DD-r²SCAN run on InGaZnO4 (P2/m), N on O's site next to Si on Ga's site, with its cations ordered, on the O site with 2 Ga + 2 Zn neighbours at a mean 2.03 Å, net spin 0 μB at charge +2 and 1 μB at charge +1, in a metastable form at charge +2 (remark: a lower electronic state was found; one vibration describes it poorly; such barriers missed their lab check, and real ones can be far lower) finished: Eb,p (classical, CC diagram, q = +1 before capture) = 0.52 eV
HISS run on wurtzite ZnO (P63mc), Cu on Zn's site next to a vacancy of O, net spin 1 μB at charge 0 and 0 μB at charge -1 (remark: one charge is never the lowest (negative U); the carrier changes its orbital on the way; from an extrapolated curve; such barriers missed their lab check, and real ones can be far lower) finished: Eb,p (classical, CC diagram, q = -1 before capture) = 0.46 eV
HSE06 run on rutile TiO2 (P42/mnm), Hg-for-Ti substitution (Hg_{Ti}), spin state with total moment 1 μB for defect charge -1 and 0 μB for defect charge -2 (remark: one charge is never the lowest (negative U); depends on the cell's size; such barriers missed their lab check, and real ones can be far lower) finished: classical barrier for electron capture at charge state -1 (configuration-coordinate diagram) = 0.88 eV, Eb (Marcus), electron capture, q = -1 = 0.90 eV
HISS run on 4H-SiC (P63mc), Si on C's site next to interstitial H, on the quasi-cubic site of C, net spin 1 μB at charge 0 and 0 μB at charge -1, in a metastable form at charge 0 (remark: one charge is never the lowest (negative U); such barriers missed their lab check, and real ones can be far lower) finished: classical barrier for electron capture at charge state 0 (configuration-coordinate diagram) = 1.32 eV, Eb (Marcus), electron capture, q = 0 = 1.55 eV, Marcus-theory energy barrier to hole capture, initial charge -1 = 1.16 eV
HISS run on magnesium oxide MgO, Cu-for-Mg substitution (Cu_{Mg}), spin state with total moment 2 μB for defect charge +1 and 1 μB for defect charge 0 (remark: such barriers missed their lab check, and real ones can be far lower) finished: Eb,p (classical, CC diagram, q = 0 before capture) = 0.04 eV, Marcus-theory energy barrier to hole capture, initial charge 0 = 0.02 eV
r2SCAN run on m-HfO2, H-vacancy pair (H_{i}–v_{O}), O site with 3 Hf ligands, mean bond length 2.08 Å, net spin moment 0 μB when the charge is +3 and 1 μB when it is +2 (remark: one charge is never the lowest (negative U); the pair isn't bound at some charges; the host also self-traps holes; such barriers missed their lab check, and real ones can be far lower) finished: Eb,p (classical, CC diagram, q = +2 before capture) = 0.57 eV, Marcus-theory energy barrier to hole capture, initial charge +2 = 0.50 eV
HSE06 run on quartz (SiO2) (P3221), Mg-F pair (Mg_{Si}–F_{O}), spin state with total moment 0 μB for defect charge +1 and 1 μB for defect charge 0 (remark: it has rearranged away from the named sites; one vibration describes it poorly; from an extrapolated curve; such barriers missed their lab check, and real ones can be far lower) finished: classical barrier for electron capture at charge state +1 (configuration-coordinate diagram) = 0.10 eV, Eb,p (classical, CC diagram, q = 0 before capture) = 0.79 eV